1. Ge2SSe, sheet: DFT-PBEsol electron affinity χ 3.48 eV
2. W3S5Se, 2D form, uniaxial Δa/a0 = +2.25%, with a the shortest lattice vector: DFT-PBE (remark: doubtful) electron affinity χ 3.86 eV
3. HfZrTiSe6, 2D form: LAK electron affinity χ 5.17 eV
4. SnHgBi4Te8, 2D form: HSE06@PBE (remark: doubtful) electron affinity χ 4.88 eV
5. PbO, 2D form, in-plane uniaxial ε = +1.2%, ⊥ shortest lattice translation: HSE03 electron affinity χ 1.79 eV
6. AsSbSTe2, 2D form: DFT-r2SCAN (remark: doubtful) electron affinity χ 4.80 eV
7. Re3Te2Se2Br, sheet, +0.5% biaxial strain in its plane: revTPSS electron affinity χ 5.05 eV
8. MoS2, 2D form, in-plane uniaxial ε = +1.6%, ⊥ shortest lattice translation: DFT-HSE06 electron affinity χ 4.30 eV
9. TiSSe, 2D form, using the SnSSe cell parameters: DFT-PBEsol electron affinity χ 5.50 eV
10. In6TeS2Se3, 2D form: HSE06@PBE (remark: doubtful) electron affinity χ 4.18 eV
11. In2SeS, 2D form, uniaxial strain of +4% in the sheet plane, transverse to the shortest primitive vector, no Poisson relaxation: PBE0@PBE electron affinity χ 4.01 eV
12. Ga8Te2Se5S, 2D form: PBE+rVV10L electron affinity χ 3.83 eV